Computed values

formation of W(OH)2Cl2 from WO2Cl2 and H2 via gas-phase addition by transition-state theory with Eckart tunneling on r2SCAN-D4//ωB97X-D3(BJ) (remark: not checked against measurements; needs a change of spin, so may be far slower; may be far slower at low pressure; a path in another spin may be far faster; strong spin-orbit coupling is left out) => log10 of the HPL rate coefficient (cm³ molecule⁻¹ s⁻¹) on the singlet PES at 100 °C -43.3, log10 of the HPL rate coefficient (cm³ molecule⁻¹ s⁻¹) on the singlet PES at 200 °C -37.4, log10 of the HPL rate coefficient (cm³ molecule⁻¹ s⁻¹) on the singlet PES at 300 °C -33.3, log10 of the HPL rate coefficient (cm³ molecule⁻¹ s⁻¹) on the singlet PES at 400 °C -30.3
abstraction WOF$_{4}$(g) + CH$_{3}$(g) → WOF$_{3}$(g) + CH$_{3}$F(g) by transition-state theory with Eckart tunneling on r2SCAN-D4//ωB97X-D3(BJ) (remark: not checked against measurements; strong spin-orbit coupling is left out) => log10 k$_{HPL}$ at 100 °C (k in cm³/molecule/s) -23.2, log10 k$_{HPL}$ at 200 °C (k in cm³/molecule/s) -20.6, log10 k$_{HPL}$ at 300 °C (k in cm³/molecule/s) -19.1, log10 k$_{HPL}$ at 400 °C (k in cm³/molecule/s) -18.0
gas-phase reaction Si(CH3)3(OCH3) + SiF(OH)(OSiH3)2 → Si(CH3)3(OSiF(OSiH3)2) + CH3OH, second reactant: a molecular model of a silanol beside a fluoride; surface modeled: silica by transition-state theory with Eckart tunneling on r2SCAN-D4//ωB97X-D3(BJ) (remark: not checked against measurements) => log10 k$_{HPL}$ at 100 °C (k in cm³/molecule/s) -30.1, log10 k$_{HPL}$ at 200 °C (k in cm³/molecule/s) -27.4, log10 k$_{HPL}$ at 300 °C (k in cm³/molecule/s) -25.7, log10 k$_{HPL}$ at 400 °C (k in cm³/molecule/s) -24.5
gas-phase H2O activation by PtCl2(CO)2 through oxidative addition to yield PtH(OH)Cl2(CO)2 by transition-state theory with Eckart tunneling on CCSD(T)//ωB97X-D3(BJ) (remark: the same calculation in ωB97M-V missed its lab check on rates; may be far slower at low pressure; its basis overbinds saddles with such heavy atoms, so the barrier is probably too low) => log10 k$_{HPL}$ at 100 °C (k in cm³/molecule/s) -49.8, log10 k$_{HPL}$ at 200 °C (k in cm³/molecule/s) -42.2, log10 k$_{HPL}$ at 300 °C (k in cm³/molecule/s) -37.1, log10 k$_{HPL}$ at 400 °C (k in cm³/molecule/s) -33.5